DFT results

With GGA-PBE, we obtain for a neutral Ga-on-In antisite in InGaSc2N4 (P3m1) (32-atom cell, from the pure elements) a defect formation enthalpy ΔHf of -1.0 eV.
Calculations on the Li_i^{0} defect in NaCl-type yttrium arsenide (32-atom cell) with WC yield a N(E) within ~0.4 eV of EF of 0.135 states/eV per atom.
With r²SCAN, we obtain for the V_Sb^{0} defect in LiSb (P4/mmm) (32-atom cell) an average nearest-neighbor outward relaxation at the defect site of -0.027 angstrom and a largest displacement of a host atom of 0.114 angstrom.
Calculations on the P_Si defect (site 3 of 4) in ordered Sn0.2Si0.8C (R3m) (1 in 16) with PET-OMat-S (machine-learned potential) yield a substitution energy of 0.9 eV.
With GGA-PBE, we obtain for a vacancy-ordered double perovskite rubidium hexachlorotellurate(1 1 1) slab (12.2 Å film) a specific surface energy of 0.0 J/m^2.
With GGA-PBEsol, we obtain for CrFeSeTe (P3m1) a calculated VBM–CBM gap of 0.0 eV.
Calculations on the (001) surface of LaTiGe2 (Cmcm) (8.3 Å film) with GGA-PBEsol yield a vacuum work function of 3.5 eV.
With GGA-PBEsol, we obtain for a Hf5C2N3(1 0 0) slab (R-3m) (5.6 Å film) a N(E) within ~0.2 eV of EF of 0.547 states/eV per atom.
With HSEsol, we obtain for the V_Se^{0} defect (site 5 of 6) in MgCd4ZnSe6 (Cm) (36-atom cell) a calculated largest Eg near the Fermi energy of 2.282 eV and a calculated E_gap (HOMO-LUMO) of 2.282 eV.
With WC, we obtain for L12 Ag3Au a calculated VBM–CBM gap of 0.0 eV.
With HSE06@PBE, we obtain for the (10-10) surface plane of potassium bismuth sulfide (KBiS2) (R-3m) (7.2 Å film) an electron affinity (EA) of 4.0 eV.
Calculations on a neutral N vacancy (site 1 of 5) in InAl4N5 (R3m) (40-atom cell) with GGA-PBEsol yield an average nearest-neighbor outward relaxation at the defect site of -0.073 angstrom and a largest displacement of a host atom of 0.154 angstrom.
Calculations on Te substituting for Se (site 1 of 3) in Cd2SSe (P3m1) (1 in 9) with DFT-LDA yield a calculated largest Eg near the Fermi energy of 0.205 eV and a calculated E_gap (HOMO-LUMO) of 0.205 eV.
With r²SCAN, we obtain for Ta substituting for Nb in NbN (I41md) (1 in 18) an a-axis length of 2.904 angstrom, a lattice parameter c of 10.30 angstrom, a mean dopant–neighbour distance over the 6 closest atoms of 2.219 angstrom and a ΔV/V (per-atom volumes) of -0.039 %.
With HSE06@PBE, we obtain for MgZn3Cl8 (P1) a calculated largest Eg near the Fermi energy of 5.806 eV and a calculated E_gap (HOMO-LUMO) of 5.806 eV.
With r²SCAN, we obtain for an ordered Ga0.5Al0.5As(1 0 0) slab (Pmn21) (8.1 Å film) a specific surface energy of 0.8 J/m^2.